- VCr (Pm3̄m, #221): SevenNet-l3i5 (machine-learned potential) enthalpy of mixing ΔH_mix with respect to pure Im3̄m vanadium and Im3̄m chromium -141.3 meV/atom